Simulation summary

## ring adsorbate cyclo[CH2CHCHCHCHCHCHCH] on η2-CuAl(001) (Al/Cu-terminated, b < c < a)
rev-vdW-DF2 results
d_min(C–Al), adsorbate C to surface Al: 2.06 angstrom
maximum C–C bond distance in the adsorbate: 1.53 angstrom

## amorphous Ga-Zn oxide (Ga:Zn = 1:5), O atom (neighbours Ga at 2.03 Å (which has 5 O), Zn at 2.03 Å (4 O), Zn at 2.07 Å (4 O), Zn at 2.12 Å (4 O)), defect-free, quenched sample 6
r2SCAN ΔSCF results
remark: not checked against measurements; a learned potential made the glass
XPS chemical shift ΔEb of the O 1s level relative to its mean in the defect-free film: -0.03 eV

## α-Al2O3, O_i-Ge_Al, charge 0, spin 1/2, about C1 symmetry, nucleus: O with 1 O at 1.85 Å and 3 Al at 1.85 to 2.01 Å, part of the defect and with the most spin
HSE06 hybrid DFT results
remark: this charge is never the stable one
p contribution to the site's PAW-sphere spin magnetisation: 0.457 electrons

## slab of Ge(111) whose top-layer atoms are each capped with one H, etch step (*Ge)SiH(OH)2 + HF(g) → *GeH + SiHF(OH)2(g) (HF breaking the last Si-Ge back bond), computational cell spanning 1.25 nm² in the surface plane
HSE06-D3(BJ)//r2SCAN+rVV10 with a ωB97M-V cluster correction results
remark: r2SCAN+rVV10 missed its lab check on barriers
ΔE‡ relative to the adsorbed reactants: 1.63 eV
E(TS) − E(separated reactants): 1.20 eV
reverse barrier from the adsorbed products: 2.62 eV